Calculated properties

Formula & Space group & System & observed & Functional & Remark & Result \\
\hline
polar o-phase (Pca21) Hf0.5Zr0.5O2 (100) film with 2 layers of metal ions and vacuum on both sides & - & polarization along c, alternating Hf and Zr planes, 2 O per 26 Å² cell on each surface replaced by 2 F each & - & r2SCAN+rVV10 & not checked against measurements & E_surf (mean of both faces, relative to the crystal and free HF and H2O at 0 K) -1.11 J m-2; E − E_ref (ref.: bulk monoclinic P21/c with isolated HF and H2O at 0 K) -841.3 meV per cation; polymorph energy of the bulk from which the slab was cut, measured from the monoclinic (P21/c) bulk 38.7 meV per cation; E_vac(P+ face) − E_vac(P− face) 0.07 eV \\
RhAl & Pm-3m, cubic & (1 0 0)-oriented surface, outer planes as cut: Al/Rh/Al/Rh at depths of 0.0/1.5/3.0/4.5 Å & - & optB88-vdW//rev-vdW-DF2 & not checked against measurements & E_surf (at mid-range chemical potentials) 2.70 J m-2 \\
Rh2Si & Pnma & (111) surface, outer planes as cut: Si/Rh/Rh/Si at depths of 0.0/0.1/0.3/0.4 Å, axes: 5.5 × 3.9 × 7.4 Å & - & RPBE//rev-vdW-DF2 & not checked against measurements & E_surf (at mid-range chemical potentials) 2.01 J m-2 \\
freestanding (001)-oriented nonpolar Pbcn HfO2 thin film with a thickness of 6 cation layers & - & indexing cell 4.9 Å × 5.7 Å × 5.2 Å, H2O uptake of 2 per 28 Å² per side & - & r2SCAN+rVV10 & this method missed its lab check & E_surf (mean of both faces, relative to the crystal and free H2O at 0 K) -0.21 J m-2; average adsorption energy E_ads per H2O molecule, referenced to the clean slab (negative if favourable) -1.949 eV \\
a free-standing (-111) film of 5 cation layers cut from monoclinic (P21/c) ZrO2 & - & at -3% biaxial strain, bare & - & one-shot HSE06 on r2SCAN+rVV10 orbitals and geometries & not checked against measurements & E_surf (mean of both faces, relative to the equally strained crystal) 0.92 J m-2; energy relative to the unstrained bulk monoclinic (P21/c) phase 327.8 meV per cation; energy of the equally strained parent crystal relative to the unstrained bulk monoclinic (P21/c) phase 87.5 meV per cation \\
a free-standing (0001) film of 6 cation layers cut from α (corundum, R-3c) Ga2O3 & - & indexed on a 5.0 × 5.0 × 13.4 Å cell, with 1 H2O taken up on each face per 22 Å² cell & - & LDA on r2SCAN+rVV10 geometries & the same calculation in r2SCAN+rVV10 missed its lab check & E_surf (mean of both faces, relative to the crystal and free H2O at 0 K) 0.31 J m-2; average adsorption energy E_ads per H2O molecule, referenced to the clean slab (negative if favourable) -1.324 eV \\
Cu & Fm-3m, cubic & (2 4 3)-oriented surface, off-cut from (111), not reconstructed & Cu (Fm-3m): mean surface energy = 1.725 J/m² (crystal-vapor) & r2SCAN+rVV10 on rescaled PBEsol geometries & not checked against measurements & E_surf 2.06 J m-2 \\
RuAl & Pm-3m & (201) surface, unreconstructed, vicinal to Al-ended (100), second lowest-energy edge termination in PBEsol at midway chemical potentials, whose least coordinated atom is Al with 8 neighbours, with 0.5 fewer Al atoms per period than the crystal and its terraces would have & - & RPBE on rescaled PBEsol geometries & not checked against measurements & E_surf (chemical potentials midway between the pure elements' limits) 1.79 J m-2 \\
free-standing (0001) film of 5 cation layers cut from layered hexagonal (P63/mmc) GaN & - & hkl relative to a 3.3 Å × 3.3 Å × 4.7 Å cell, unpassivated & - & PBEsol on r2SCAN+rVV10 geometries & not checked against measurements & E_surf (mean of both faces) 0.40 J m-2; energy referenced to the bulk hexagonal wurtzite (P63mc) crystal 565.2 meV per cation; energy of the crystal that it was cut from relative to the bulk wurtzite (P63mc) phase 470.8 meV per cation; absolute value of the vacuum-level discontinuity across the film 0.01 eV \\
CuAl & C2/m, monoclinic & (1 1 0)-oriented surface, outer planes as cut: Cu/Cu/Al/Cu at depths of 0.0/0.4/0.6/1.0 Å, axes: 12.1 × 4.1 × 6.9 Å & - & RPBE//rev-vdW-DF2 & not checked against measurements & E_surf (at mid-range chemical potentials) 1.46 J m-2 \\
isolated slab of 6 cation layers cleaved from bulk rutile TiO2 (P42/mnm) along the (100) plane & - & 2×2 slab, coverage of 3 H2O per 54 Å² on each face & - & r2SCAN on r2SCAN+rVV10 geometries & the same calculation in r2SCAN+rVV10 missed its lab check & E_surf (mean of both faces, relative to the crystal and free H2O at 0 K) -0.05 J m-2; average adsorption energy E_ads per H2O molecule, referenced to the clean slab (negative if favourable) -1.090 eV \\
(10-10)-cut slab of B4 (wurtzite, P63mc) ZnO with 6 cationic layers and vacuum on both sides & - & 2×1 slab, coverage of 2 NH3 per 34 Å² on each face & - & one-shot HSE06 on r2SCAN+rVV10 orbitals and geometries & not checked against measurements & E_surf (mean of both faces, relative to the crystal and free NH3 at 0 K) 0.12 J m-2; ΔE vs. bulk WZ (P63mc) + free NH3 at 0 K 20.9 meV per cation; average adsorption energy E_ads per NH3 molecule, referenced to the clean slab (negative if favourable) -0.932 eV \\